[PET-OMAD-S (machine-learned potential)] Y3ZrIr2Rh2 [P4mm], 2 + 2 superlattice: Debye temperature from elastic constants = 241.3 K
[DFT (r2SCAN)] Sr2La2CoRh [No. 12], (2,2) superlattice: mass per unit volume = 5.223 g/cm^3, mean nearest-neighbour distance = 2.992 Å, unit cell dimension a = 24.21 Å, lattice constant b = 3.987 Å, c = 8.101 Å, cell angle beta (conventional cell) = 90.48 degrees
[PET-OMat-S (machine-learned potential)] MnFeCo [No. 65], (1,1) superlattice: modulus of rigidity (Hill average) = 80.07 GPa, Young's modulus (Voigt–Reuss–Hill average) = 206.8 GPa, Poisson's ratio from the Hill-averaged bulk and shear moduli = 0.291, vL (polycrystal) = 5.736 km s⁻¹, isotropic aggregate VS = 3.113 km s⁻¹, Debye temperature from elastic constants = 459.9 K
[PET-OMat-S (machine-learned potential)] Mg2SeS [Pmc21], 1 + 1 superlattice: atomic volume = 25 Å3/atom
[MACE-MPA-0 (machine-learned potential)] Ni2Pd2Au [No. 47], (1,1) superlattice: modulus of rigidity (Hill average) = 52.86 GPa, Young's modulus (Voigt–Reuss–Hill average) = 142.4 GPa, Poisson's ratio from the Hill-averaged bulk and shear moduli = 0.347, vL (polycrystal) = 4.282 km s⁻¹, isotropic aggregate VS = 2.075 km s⁻¹, Debye temperature from elastic constants = 286.3 K
[OFR2] MoWPt4 [No. 47], (1,1) superlattice: average DOS within approximately ±0.4 eV of the Fermi level = 0.561 states/eV per atom
[DFT (r2SCAN)] φ-AgIn2 [No. 140]: calculated band-gap energy = 0.0 eV [experiment: band gap 0 eV (C16, a metal, no gap)]
[TM] Sc2AuCd [P4/mmm] (remark: doubtful: it includes the strain energy of another functional's geometry): formation energy = -0.5 eV/atom
[r²SCAN+D4] Ca2Cu2BiSb [No. 115], (1,1) superlattice: average DOS within approximately ±0.4 eV of the Fermi level = 0.061 states/eV per atom
[PET-OMAD-S (machine-learned potential)] TaPd5 [No. 12]: bulk modulus K = 208 GPa
[DFT (r2SCAN)] Li2ReS3 [No. 167]: unit cell dimension a = 6.040 Å, c = 16.71 Å, mass per unit volume = 5.590 g/cm^3, mean nearest-neighbour distance = 2.429 Å, mean Re–neighbor distance (6 nearest neighbors) = 2.413 Å
[hybrid DFT (HSE06)] Cr3Sn [No. 223]: atomic volume = 13 Å3/atom
[PET-OMAD-S+D3(BJ) (machine-learned potential)] chalcopyrite-type zinc silicon diphosphide: atomic volume = 18 Å3/atom
[DFT (PBEsol)] D023 TiAl3 [I4/mmm]: formation energy = -0.4 eV/atom [experiment: TiAl3 (γ, I4/mmm): formation enthalpy -142.3 kJ/mol]
[MACE-MPA-0 (machine-learned potential)] BaFeCoP2 [I-4m2]: formation energy = -0.8 eV/atom
[AM05] MoPdCoNiGe2 [No. 99], (1,1) superlattice (remark: doubtful: the average over energy may be far from the value at the Fermi level itself, and can even change the other way): average DOS within approximately ±0.4 eV of the Fermi level = 0.894 states/eV per atom
[SG4] Cu3In [Pm-3m]: formation energy = 0.0 eV/atom
[DFT (PBEsol)] TaNbWAl [P4/mmm], 2 + 2 superlattice: atomic volume = 17 Å3/atom
[r²SCAN+rVV10] HfPdNiAl [F-43m]: average DOS within approximately ±0.4 eV of the Fermi level = 0.581 states/eV per atom
[HSE03] LaLuK2F8 [No. 123], (1,1) superlattice: median energy of optical excitations = 14.79 eV
[DFT (PBEsol)] LaCoNi [No. 74]: total magnetic moment per atom = 0.1 μ_B/atom
[PET-MAD-S 1.6 (machine-learned potential)] Nb4Se3S3 [No. 2], (2,2) superlattice: modulus of rigidity (Hill average) = 42.14 GPa, Young's modulus (Voigt–Reuss–Hill average) = 108.1 GPa, Poisson's ratio from the Hill-averaged bulk and shear moduli = 0.283, vL (polycrystal) = 4.833 km s⁻¹, isotropic aggregate VS = 2.660 km s⁻¹, Debye temperature from elastic constants = 327.1 K
[DFT (r2SCAN)] CsKBa2Sb2 [No. 187], (2,2) superlattice: formation energy = -1.0 eV/atom
[hybrid DFT (HSE06)] Rb2MnBr2Cl2 [I4/mmm], 1 + 1 superlattice (remark: not the ground state): calculated band-gap energy = 4.0 eV